When monoclinic lithium hexahydroxoplatinate(IV) (P21/c, #14) is calculated with r²SCAN, the number of electrons in occupied 5d states per Pt atom is 7.7, the band center ε_5d − E_VBM of occupied Pt states is -3.16 eV, the number of electrons in occupied 2p states per O atom is 5.0, the band center ε_2p − E_VBM of occupied O states is -3.63 eV, the number of electrons in occupied 1s states per H atom is 0.3 and the band center ε_1s − E_VBM of occupied H states is -6.35 eV.

We ran r²SCAN on orthorhombic Er3Cu4Si4 (Immm, #71) and found that its number of electrons in occupied 5d states per Er atom is 2.4, its occupied Er 5d band centre relative to E_F is -2.89 eV, its number of electrons in occupied 3d states per Cu atom is 9.7, its occupied Cu 3d band centre relative to E_F is -3.54 eV, its number of electrons in occupied 3p states per Si atom is 3.3 and its occupied Si 3p band centre relative to E_F is -3.06 eV.